Simulation summary

Compound	Space group	System	Theory	Result
BaIrO₃	C2/c	-	DFT-r2SCAN	energy of formation -1.79 eV/atom
Ba₂AlTaO₆	Fm3̄m	-	DFT-r2SCAN	calculated band gap 4.14 eV
monoclinic La₂Ti₂O₇	-	-	DFT-r2SCAN	rms displacement at 298 K (O, a) 0.081 Å; rms displacement at 298 K (O, b) 0.086 Å; rms displacement at 298 K (O, c) 0.087 Å
stannite Cu₂BeSnS₄	-	600 K	DFT-r2SCAN	lattice thermal conductivity within one 100 nm grain (a) 1.9 W/(m K); lattice thermal conductivity within one 100 nm grain (b) 1.9 W/(m K); lattice thermal conductivity within one 100 nm grain (c) 1.6 W/(m K)
SrGd₂O₄	Pnma	-	DFT-r2SCAN	percent change of axes for 1 percent of volume (a) 0.57; percent change of axes for 1 percent of volume (b) 0.13; percent change of axes for 1 percent of volume (c) 0.31
Li₂Ta₃N₅	C2/m	Ta 4f core-level photoemission, reference: tantalum, in space group 229	DFT-r2SCAN	binding energy from the Fermi level 24.00 eV; binding energy shift 2.40 eV; initial state part of the shift 2.23 eV; screening part of the shift 0.17 eV
AlPS₄	I222	-	r2SCAN+rVV10	rms displacement along one axis at 0 K (Al) 0.061 Å; rms displacement along one axis at 0 K (P) 0.052 Å; rms displacement along one axis at 0 K (S) 0.064 Å
Sr2Bi2O5	Pnma	-	DFT-r2SCAN	mean on site force constant (Sr) 111 N/m; mean on site force constant (Bi) 322 N/m; mean on site force constant (O) 148 N/m